With DFT-r2SCAN, we obtain for Au2C4N4Sr (P4/mmm, tetragonal) a calculated band-gap energy of 0.7 eV.